{"compound": "Ag2ZnAsSe3S", "space_group": "P1", "method": "GGA-PBEsol", "ΔHf [eV/atom]": -0.15}
{"compound": "Pb2Sn4Se5Te", "space_group": "P3m1", "system": "In substituting for Sn (site 2 of 4), 1 in 12", "method": "r²SCAN", "remark": "doubtful", "substitutional energy [eV]": 0.06}